{"formula": "Ca2Ir4InGe3", "sg": "P-4m2", "xc": "HSEsol", "D(E) averaged from about 0.2 eV below to about 0.2 eV above EF [states/eV per atom]": 0.330}
{"formula": "Sr2Zn3Ga4Si", "sg": "P-4m2", "xc": "PBEsol", "D(E) averaged from about 0.2 eV below to about 0.2 eV above EF [states/eV per atom]": 0.296}